crystal, symmetry, system, method, remark, surface energy γ [J/m2]
tetragonal Pb8Te, "I4/mmm, No. 139", "(001) surface plane, thickness t = 10.0 Å", r²SCAN+SOC, doubtful: it includes the strain energy of another functional's geometry, 0.23
rhombohedral HfTi3C2N2, "R3m, No. 160", "(11-20) surface plane, thickness t = 7.7 Å", HSE12, doubtful: it includes the strain energy of another functional's geometry, 3.33
trigonal Hf2CuZn6, "P-3m1, No. 164", "(0001) surface plane, thickness t = 11.1 Å", DFT-HSE06, doubtful: it includes the strain energy of another functional's geometry, 1.16
rhombohedral CoPdNi2, "R3m, No. 160", "(11-20) surface plane, thickness t = 7.7 Å", PET-OMat-S (machine-learned potential), -, 1.95
hexagonal Mg6MnGa2, "P-62m, No. 189", "(10-10) surface plane, thickness t = 20.8 Å", SevenNet-0 (machine-learned potential), not the ground state, 0.56
Cs5AgBr4, I4/mmm, "(110) surface, 14.5 Å film", PBEsol+D3, doubtful: it includes the strain energy of another functional's geometry, 0.20
PtIn2, Fm-3m, "(311) surface, 7.7 Å film", HSE12, doubtful: it includes the strain energy of another functional's geometry, 1.22
rhombohedral Ba2AuN, "R3m, No. 160", "(11-20) surface plane, thickness t = 4.0 Å", r²SCAN+D4, -, 0.37
orthorhombic Y6Rh5Cu, "Cmmm, No. 65", "(010) surface plane, thickness t = 14.3 Å", DFT-PBEsol, -, 1.36
K2HgCl4, C2/m, "(010) surface, 8.3 Å film", DFT-r2SCAN, -, 0.20
hexagonal Ba3IrC3N3, "P6_3/m, No. 176", "(0001) surface plane, thickness t = 5.7 Å", DFT-HSE06, doubtful: it includes the strain energy of another functional's geometry, 0.51
CoPdSi, P4/nmm, "(100) surface, 3.5 Å film", DFT-PBEsol, -, 2.21
Y2Ni2Te, P-6m2, "(11-20) surface, 8.0 Å film", HSE03, doubtful: it includes the strain energy of another functional's geometry, 1.06
hexagonal GdCd3, "P6_3/mmc, No. 194", "(0001) surface plane, thickness t = 7.4 Å", DFT-PBEsol, -, 0.92
rhombohedral Pt2CuZn, "R-3m, No. 166", "(11-20) surface plane, thickness t = 4.1 Å", DFT-HSE06, doubtful: it includes the strain energy of another functional's geometry, 1.72
tetragonal PtIn5, "I4/mcm, No. 140", "(110) surface plane, thickness t = 10.5 Å", optPBE-vdW, doubtful: it includes the strain energy of another functional's geometry, 0.52
tetragonal W2IrRh, "I4/mmm, No. 139", "(100) surface plane, thickness t = 9.7 Å", BLYP, doubtful: it includes the strain energy of another functional's geometry, 2.66
monoclinic GaAl2P2Sb, "Cm, No. 8", "(010) surface plane, thickness t = 4.0 Å", HSE12s+SOC, doubtful: it includes the strain energy of another functional's geometry, 0.60
monoclinic RbAgO2, "C2/c, No. 15", "(100) surface plane, thickness t = 6.5 Å", DFT-HSE06, -, 0.25
monoclinic PdCu4, "C2/m, No. 12", "(010) surface plane, thickness t = 7.3 Å", r²SCAN+rVV10, -, 2.01
orthorhombic V3Mo, "Cmcm, No. 63", "(110) surface plane, thickness t = 14.6 Å", DFT-PBEsol, -, 3.07
monoclinic Ba3Ga2Si4, "C2/m, No. 12", "(110) surface plane, thickness t = 7.9 Å", DFT-HSE06, doubtful: it includes the strain energy of another functional's geometry, 0.64
Au4In, I4/m, "(100) surface, 9.9 Å film", DFT-r2SCAN, -, 0.84
monoclinic GaAlBAs3, "Cm, No. 8", "(010) surface plane, thickness t = 3.8 Å", r²SCAN+rVV10, -, 0.73
orthorhombic Hf2AlSi2, "Immm, No. 71", "(100) surface plane, thickness t = 3.8 Å", HISS, doubtful: it includes the strain energy of another functional's geometry, 1.87
tetragonal MnPd3Al4, "P4/mmm, No. 123", "(110) surface plane, thickness t = 4.2 Å", DFT-PBEsol, -, 1.54
ZrPd4Al3, R-3m, "(10-10) surface, 6.3 Å film", DFT-HSE06, doubtful: it includes the strain energy of another functional's geometry, 1.63
trigonal LaScPd2Ga2, "P-3m1, No. 164", "(10-10) surface plane, thickness t = 11.5 Å", DFT-PBEsol, -, 1.64
orthorhombic CaNi2O5, "Pmmn, No. 59", "(100) surface plane, thickness t = 3.6 Å", DFT-PBEsol, -, 0.38
rock-salt RaO, -, "(110) surface plane, thickness t = 22.1 Å", DFT-HSE06, -, 0.67
Mg2STe, R3m, "(11-20) surface, 12.8 Å film", WC, doubtful: it includes the strain energy of another functional's geometry, 0.39
monoclinic Sc2GaAlN4, "C2/m, No. 12", "(010) surface plane, thickness t = 4.6 Å", HISS, doubtful: it includes the strain energy of another functional's geometry, 3.05